DFT (r2SCAN) predicts that the (11-20) surface of Y2PTe (space group P63/mmc) (10.1 Å film) has an E_vac − EF of 3.23 eV.
DFT-PBEsol predicts that the CsAcTe2 (11-20) surface (space group No. 166) (4.8 Å film) has an electron affinity χ of 2.41 eV.
DFT-PBEsol gives Sc8C2O (space group No. 12) a θD^el of 483.2 K.
hybrid DFT (HSE06) predicts that a S-on-O substitution (site 3 of 3) in double perovskite Ca2NiWO6 (1 in 24) has an a of 5.430 Å, a length of lattice vector b of 5.522 Å, a lattice parameter c of 9.597 Å, a mean distance between the dopant and its 2 nearest neighbours of 2.297 Å and a per-atom volume change ΔV/V0 of 3.436 %.
DFT (r2SCAN) gives BaSrNiPtPb6 (space group No. 38) an E_f of -0.43 eV per atom.
DFT (LDA) gives VSn3S6Se2 (space group No. 10) a near-Fermi-level density of states (DOS, window half-width ≈ 0.4 eV) of 0.363 states/eV per atom, a spin polarisation in the vicinity of the Fermi level of 51.15 % and a maximum spin magnetic moment on a single atom of 0.934 μB.
hybrid DFT (HSE06) gives CsRb3Ge2Cl6Br2 (space group Amm2) an E_f of -1.51 eV per atom.
DFT-PBEsol predicts that the Zr2Ta3Ge4 (010) surface (space group No. 14) (3.5 Å film) has a near-Fermi-level density of states (DOS, window half-width ≈ 0.2 eV) of 0.917 states/eV per atom.
PET-MAD-S 1.6 (machine-learned potential) predicts that a Nb-on-vanadium substitution in Sc2VNi9 (space group No. 123) (1 in 4) has a substitution energy of -0.14 eV.
HISS gives the Cd3Zn2S3Te2 (010) surface (space group No. 8) (6.3 Å film) a calculated electronic band gap of 3.04 eV.
r²SCAN+rVV10 gives HfCo2BGe (space group No. 107) a near-Fermi-level density of states (DOS, window half-width ≈ 0.4 eV) of 0.442 states/eV per atom.
hybrid DFT (HSE06) gives a Ti substitutional in gray tin (tin) (1 in 32) a near-Fermi-level density of states (DOS, window half-width ≈ 0.4 eV) of 0.042 states/eV per atom.
DFT-PBEsol gives N substituting for O (next to 2 Ir) in Y2Ir2O7 (space group Fd-3m) (1 in 28) a near-Fermi-level density of states (DOS, window half-width ≈ 0.4 eV) of 0.395 states/eV per atom.
DFT-PBEsol gives Y4N2Br5Cl (space group No. 8) a cell volume per atom of 25.0 A^3/atom.
HISS+SOC predicts that a sheet of Ca2PbBr6 (space group C2/m) (2 layers) has a calculated electronic band gap of 4.08 eV.
r²SCAN-L gives MoAl5 (space group No. 182) a near-Fermi-level density of states (DOS, window half-width ≈ 0.4 eV) of 0.205 states/eV per atom.
DFT-PBEsol gives a Ge-on-Sb substitution in Ni6SiSb (space group No. 123) (1 in 4) a substitution energy of -0.75 eV.
DFT (r2SCAN) gives BeHgPb2S4 (space group No. 111) a strong-absorption onset (α = 10 μm⁻¹) of 1.801 eV, an optical reflectivity at a wavelength of 589 nm of 30.36 %, a refractive index at 589 nm of 3.140, an extinction coefficient k at 589 nm of 0.946, a refractive index at 193 nm of 1.437 and an extinction coefficient k at 193 nm of 1.569.
MACE-MPA-0 (machine-learned potential) predicts that the V3GaC (110) surface (space group No. 63) (11.3 Å film) has a surface energy γ of 2.68 J m-2.
DFT-PBEsol gives VMoIr6 (space group No. 187) a bulk elastic modulus of 365 GPa.
PET-OMat-S+D3(BJ) (machine-learned potential) predicts that a neutral Ga-on-In antisite (site 1 of 7) in In7GaAs5Sb3 (space group R3m) (48-atom cell, from the pure elements) has an energy of formation of 0.00 eV.
DFT-PBEsol gives Cu substituting for Si (6-fold site) in Zr2Ni12Si7 (space group P-3) (1 in 14) a substitution energy of 1.91 eV.
hybrid DFT (HSE06) predicts that VMo2CrN4 (space group P3m1) has a near-Fermi-level density of states (DOS, window half-width ≈ 0.2 eV) of 0.322 states/eV per atom.
DFT-PBEsol gives the (010) surface of CsAsH2 (space group Cm) (8.9 Å film) a calculated electronic band gap of 1.62 eV.
PET-OMat-S (machine-learned potential) gives Ir8Rh2Co (space group No. 12) a cell volume per atom of 14.1 A^3/atom.
hybrid DFT (HSE06) gives a Cu-on-Zn substitution (site 6 of 7) in MgZn7Se2Te6 (space group No. 8) (1 in 14) a substitution energy of 1.68 eV.
DFT (r2SCAN) predicts that a neutral Y vacancy in YZrSb (space group No. 139) (30-atom cell) has a near-Fermi-level density of states (DOS, window half-width ≈ 0.4 eV) of 0.892 states/eV per atom.
DFT (r2SCAN) gives the PtNiZn3 (001) surface (space group No. 15) (4.3 Å film) (remark: doubtful) a near-Fermi-level density of states (DOS, window half-width ≈ 0.2 eV) of 0.469 states/eV per atom.
r²SCAN-L gives MnCr2WO8 (space group Cmmm) a net spin moment of 0.75 μB per atom.
DFT (r2SCAN) gives the LiCdPSe4 (100) surface (space group No. 82) (15.4 Å film) a calculated minimum direct band gap of 2.274 eV.
AM05 predicts that a Ti-on-Cu substitution in chalcopyrite copper indium sulfide (space group No. 122) (25% Ti) (remark: doubtful: the moment doesn't fit the electron count, so bands are partly filled on this k-mesh) has a total spin magnetic moment of the cell of 2.221 μB and a maximum spin magnetic moment on a single atom of 1.350 μB.
hybrid DFT (HSE06) gives a neutral Sn vacancy in Ag6SnSb (space group No. 123) (32-atom cell) a near-Fermi-level density of states (DOS, window half-width ≈ 0.4 eV) of 0.255 states/eV per atom.